Simulation summary

O2 on Ru(0001) with every fcc hollow filled by H, adsorbed as the whole molecule, 0.99 per square nanometre | vdW-DF2 (remark: at best metastable, as a reacted form is lower in r2SCAN+rVV10; a bond of the surface opens) | shortest bond from adsorbate O to surface Ru: 2.07 Å